DFT results

1. aqueous conversion of [Y(C3H2O4)(OH)(H2O)4] (pentagonal bipyramidal, singlet, ligand bound by 2 carboxyl O) to [Y(C3H2O4)(OH)(H2O)6] (dodecahedral, singlet, ligand bound by 1 carboxyl O), balanced by liquid water; ligand, in any protonation state: malonate: r2SCAN-D4/SMD//B3LYP-D4 with no outer waters (remark: not checked against measurements) standard Gibbs energy change at 25 °C 16.5 kJ/mol
2. Si2N2O (space group Cmc21), Bi on Si's site, net spin 1 μB at charge 0 and 0 μB at charge -1: HSE06 hybrid DFT mass-weighted displacement ΔQ between the charge states (0/-1) 4.98 amu^½ Å, largest displacement of an atom between the charge states (0/-1) 0.53 Å
3. borosilicate glass (Si30B8O72 model, Si:B = 15:4), reaction B-O + H2 → B-H + H-O of one molecule with one B-O bond, at one 1.36 Å bond picked as typical, with the attacked B bonded to 3 O, and the leaving O to 1 B and 1 Si at an angle of 125° to the bond, before the molecule comes: r2SCAN+rVV10 (remark: the glass is a bond-switching model) Bader charge of the attacked B 2.42 e, Bader charge of the leaving O -1.61 e
4. interstitial O near the monoclinic HfO2(001)/amorphous SiO2 interface, 0.1 Å from interface 2 in a-SiO2, bonded to 2 Si for q = 0 and to 2 Si for q = -2: r2SCAN meta-GGA (remark: one site in one model; includes a wider rearrangement of the stack; the defect moves or rebonds away from this site; its depth differs with its charge; the same calculation in HSE06 missed its lab check) transition level above valence band of monoclinic HfO2 (0/-2) 0.39 eV
5. ligand-exchange pathway from Hf(CH3)I3 + Al(CH3)3 to Hf(CH3)2I2 + Al(CH3)2I in the gas phase: collision-limit rate theory on PBE0-D3(BJ)//ωB97X-D3(BJ) (remark: not checked against measurements; no saddle was found, and the real rate may be far lower) log10 of an upper bound on the rate constant in cm³ molecule⁻¹ s⁻¹ (100 °C, high-pressure limit) -11.5, log10 of an upper bound on the rate constant in cm³ molecule⁻¹ s⁻¹ (200 °C, high-pressure limit) -10.8, log10 of an upper bound on the rate constant in cm³ molecule⁻¹ s⁻¹ (300 °C, high-pressure limit) -10.3, log10 of an upper bound on the rate constant in cm³ molecule⁻¹ s⁻¹ (400 °C, high-pressure limit) -10.0
6. a-In–Ga–Zn–O with cation ratio In:Ga:Zn = 1:2:1, Zn atom (bonded to 4 O; 3.02 Å from the defect) at interstitial H (charge -1; as a hydroxyl; nearest metals In at 2.5 Å, Zn at 2.6 Å, In at 2.7 Å, In at 2.7 Å and Zn at 2.8 Å): HSE06 on r2SCAN geometries (remark: such values missed their lab check; a learned potential made the glass; it may ionize in a larger cell; metals trap two of the electrons, and in HSE06 such forms are almost never as stable as charge +1; includes a lasting rearrangement of the glass) quadrupole coupling C_Q of ⁶⁷Zn -23.1 MHz
7. InN (P63mc) with Si on 6.25% of the In sites (2.0×10²¹ cm⁻³), periodic array of neutral dopants, at the undoped r2SCAN lattice, no spin-orbit coupling: r2SCAN meta-GGA (remark: not checked against measurements) Fermi level above the conduction band edge (undoped host with as many electrons in jellium) 2.067 eV
8. reaction SiCH3* → CH3* + Si* on Co/Si-terminated CoSi(100) precovered with 6.8 N per nm², cell cross-section 1.17 nm^2: RPBE//rev-vdW-DF2 (remark: the layer has a lower arrangement that the search missed; the surface itself rearranges; counts from the reactant's rearranged layer; may include a further rebuilding of the surface) energy of the transition state less that on the clean surface, both relative to the gas 0.00 eV
9. N2O on unpassivated, bare Ni(111), molecular adsorption, coverage 1.20 nm⁻²: vdW-DF2 (remark: at best metastable, as a reacted form is lower in r2SCAN+rVV10) shortest bond from adsorbate N to surface Ni 1.97 Å
10. zinc-blende GaAs (space group F-43m), Cu on Ga's site next to Si on As's site, in its lowest form at each charge: HSE06 hybrid DFT (remark: the pair may not be bound) change in formation energy at a hydrostatic volume change of -1.5% (charge -3, Fermi level at the valence band top) -9 meV, change in formation energy at -2% biaxial strain in the (001) plane in the most favourable orientation (charge -3, Fermi level at the valence band top) -271 meV
11. V_O–H pair near the amorphous Al2O3/β-Ga2O3(-201) heterointerface, at a depth of 6.0 Å inside the β-Ga2O3, measured from interface 1: HISS (remark: one site in one model; shallow levels aren't counted; the passivant doesn't stay bonded at the defect; its depth differs with its charge) stable charge with the Fermi level at the VBM of β-Ga2O3 3 e, stable charge with the Fermi level at the CBM of β-Ga2O3 1 e
12. bare Ag(111) substrate, ordered monolayer of the carboxylic acid C11H5F17O2 (R-COOH → RCOO* + ½ H2, R = 1H,1H,2H,2H-perfluorodecyl): rev-vdW-DF2 (remark: this kind of calculation missed its lab check) packing density with the lowest energy per molecule (out of 2.32, 2.78 and 3.47) 3.47 molecules/nm²
13. Ge vacancy near the relaxed Si0.25Ge0.75(001)/SiO2 interface, distance into Si0.25Ge0.75 from interface 2: 6.1 Å, first coordination shell of 3 Ge and 1 Si: HSE06 hybrid DFT (remark: one site in one model; this method missed its lab check) isotropic Ge-73 hyperfine coupling of the atom with the most spin (charge state -3) -182.4 MHz
14. gas-phase ion-pair formation e⁻ + W(CO)5(py) → W(CO)4(py)⁻ + CO⁺ + e⁻, py: pyridine: B2GP-PLYP-D3(BJ)//ωB97X-D3(BJ) (remark: not checked against measurements) thermochemical threshold energy at 0 K 14.42 eV
15. F on O's site in amorphous Ga-Zn oxide (Ga:Zn = 1:2), at an O site originally bonded to Ga at 1.77 Å, Zn at 1.90 Å, Zn at 1.96 Å, Fermi level at the conduction band minimum, against ½F2 and ½O2: HSE06 hybrid DFT (remark: a learned potential made the glass; not checked against measurements; one site in one model) formation energy (charge +1) -0.49 eV
16. A-La2O3, defect pair of a native O interstitial and Ge incorporated on the La sublattice, charge 0, spin 1/2, about C1 symmetry, nucleus: La with 8 O at 2.39 to 2.82 Å, 2.82 Å from the atom with the most spin, mean of 2 alike: HSE06 hybrid DFT (remark: this charge is never the stable one; the isotropic part lacks core polarization) principal ¹³⁹La hyperfine value (smallest in size) -17.3 MHz, principal ¹³⁹La hyperfine value (middle in size) -18.0 MHz, principal ¹³⁹La hyperfine value (largest in size) -22.1 MHz